Compound; Symmetry; System; Theory; Theoretical minimum direct band gap [eV]
MgScNO; P4/mmm; at 5 GPa; LDA; 0.651